{"formula": "AgCrTiS4", "sg": "No. 24", "case": "substitutional antimony impurity at the titanium site (Sb(Ti)), 1 in every 4 substituted", "xc": "HSE06", "remark": "doubtful: the moment doesn't fit the electron count, so bands are partly filled on this k-mesh", "calculated HOMO-LUMO gap [eV]": 0.000, "total magnetic moment per cell [μ_B]": 12, "largest atomic spin magnetic moment [μ_B]": 3.032}